* Ni5Ge3 (10-14) (R-3m), nonmagnetic calculation: r²SCAN work function 4.7 eV
* Sc4Os3In (Cmmm), (110) surface: r²SCAN work function 3.7 eV
* Cu2ReCl6 (P2_1/c): r2SCAN+rVV10 net magnetic moment 0.0 μB/atom
* La3Mg3Ni2Al (P-62m): PBEsol density 5.19 g/cm³, states at Fermi level 0.61 per eV per atom
* Co2IrPd6Pt (P4/nmm), H_i: r²SCAN binding energy of one added H atom 0.07 eV, volume that one added H atom takes up 2.7 Å³, change of the cell's net moment with one H atom added 0.78 μB, net moment lost on adding one H atom -0.78 μB
* SrCa2SiO5 (I4/mcm): PBEsol density 4.07 g/cm³, energy above competing phases 28 meV/atom
* HfTi2O6 (C2/m): r2SCAN+rVV10 shear modulus 50 GPa, Young's modulus 139 GPa
* Ba15GdMgSc15O40 (P1): r²SCAN (remark: the magnetic order is undecided) net magnetic moment 0.1 μB/atom
* NiCo4Te10 (C2/m): r²SCAN formation energy -0.2 eV/atom
* Ba16W7PoO40 (Cm): HSE06 volume 16 Å³/atom
* BaAuSb (P63/mmc), (10-12) surface: r²SCAN surface energy 0.6 J/m2
* Li2MgO2 (P63/mmc): r2SCAN+rVV10 shear modulus 65 GPa, Young's modulus 160 GPa
* Cs3CuWS5 (Pnma): r2SCAN+rVV10 formation energy -1.0 eV/atom
* CuMg8Zn6AlTe16 (I-42m): r²SCAN volume 31 Å³/atom
* GaS (C2/m): the study of doping limits (r2SCAN+rVV10, against HSE06's band edges) p-type doping limit above the valence-band top -0.16 eV
* Tc3Si (P4_2/n), dilute Cu solute: r²SCAN heat of solution of Cu 0.63 eV, heat of solution of Cu at saturation 0.63 eV, change of volume by one atom of Cu -2.3 Å³, excess of the heat at saturation over that from the element 0.00 eV
* Ti4TaGe3 (I4/mcm): r²SCAN bulk modulus 151 GPa
* VMnP (Pnma): r2SCAN+rVV10 density 6.39 g/cm³, energy above competing phases -44 meV/atom, cohesive energy 4.76 eV/atom, states at Fermi level 0.59 per eV per atom
* Mg24HgZn7O32 (P-42m): the study of doping limits (r2SCAN, against HSE06's band edges) p-type doping limit above the valence-band top -1.23 eV, n-type doping limit below the conduction-band bottom 2.54 eV
* LaNi2H6 (P6/mmm), (10-11) surface: RPBE adsorption energy of H by RPBE 0.21 eV
* LaMoSbO6 (Pnna): r²SCAN formation energy -2.4 eV/atom
* La17ScZn17GeSi18 (Pm): r²SCAN calculated band gap 0.0 eV
* beta-Ag2MoO4, face: (3 1 1): r2SCAN+rVV10 surface energy of the lowest termination of (311) 0.80 J/m², work function of the lowest termination of (311) 4.76 eV
* half-Heusler FeTiTe: r2SCAN+rVV10 density 7.77 g/cm³, energy above competing phases 129 meV/atom, cohesive energy 4.55 eV/atom